When the (103) face of Ge2IrLaMn (space group I-4m2, #119) (terminated by half a plane of Mn, with Ge beneath) is calculated with DFT-r2SCAN, the electron work function is 3.56 eV.

When Na on Ga's site in zinc-blende GaAs (space group F-43m) is calculated with r2SCAN with HSE06 band edges (remark: further charges may be stable), the acceptor ionization energy (-/0) is 0.32 eV, the (-/0) acceptor level below the conduction band is 1.03 eV, the (2-/-) double acceptor level above the valence band is 0.68 eV and the (2-/-) double acceptor level below the conduction band is 0.67 eV.